Computed values

At the PBE0-D3(BJ) level, gaseous Ge(hfac)2 (hfac: hexafluoroacetylacetonato) shows a dipole moment of the molecule, μ of 0.15 D, an energy of the highest occupied molecular orbital of -8.29 eV, a calculated HOMO/LUMO gap, ΔE_H-L of 5.08 eV, a ZPE of 352.6 kJ/mol, a S⦵(298 K) of 730 J/(mol K) and a calculated harmonic wavenumber of the strongest IR absorption band of 1279 1/cm.